DFT results

Within r2SCAN, the (110) surface of Bi2MoO6 (Pca21) (ending in O over BiO2) is found to have a depth of empty surface states below the conduction band minimum of 0.15 eV and an isotropic surface stress f (tensile positive) of -0.4 N/m. A lanthanum-for-lead substitution (LaPb) in alpha-PbO (#129) was studied in HSE06 (remark: further charges may be stable), where its donor level (0/+) above E_v equals 1.94 eV and its donor level (0/+) below E_c equals 0.02 eV. Within r2SCAN, the L21 MgNi2Sn (111) surface (terminated by half a layer of Mg over Ni) is found to have a γ_surf of 1.46 J/m2. Within r²SCAN+rVV10 with HSE06 band edges, a phosphorus vacancy (VP) in CdInPSe (#160) (remark: further charges may be stable) is found to have a transition level (+/3+) above E_v of 0.32 eV, a transition level (+/3+) below E_c of 1.04 eV, a transition level (-/+) above E_v of 0.92 eV and a transition level (-/+) below E_c of 0.45 eV. Within r2SCAN, the (001) surface of InPO4·2H2O (P21/c) (ending in H (out of OH2) over OH (out of OH2), O, O, P, InOH, O2H, O2H, InOH, P, O, O and OH2) is found to have an E − E_VBM of occupied surface states of 0.72 eV and an isotropic surface stress f (tensile positive) of 0.7 N/m. Within r2SCAN, NpAsS (#11) is found to have an E_form of -1.65 eV atom⁻¹. Within r2SCAN, a random alloy of Cu2ZnSiSe0.417S3.583 (Pmn21) is found to have an average first-neighbour Cu–Se interatomic distance of 2.41 angstrom, an average first-neighbour Cu–S interatomic distance of 2.29 angstrom, an average first-neighbour Zn–Se interatomic distance of 2.44 angstrom, an average first-neighbour Zn–S interatomic distance of 2.35 angstrom, an average first-neighbour Si–Se interatomic distance of 2.28 angstrom and an average first-neighbour Si–S interatomic distance of 2.15 angstrom. Within r2SCAN, the YCu2Sn2 (100) surface (#129) (terminated by YCu2Sn2 over YCu2Sn2) is found to have an isotropic surface stress f (tensile positive) of 2.2 N/m.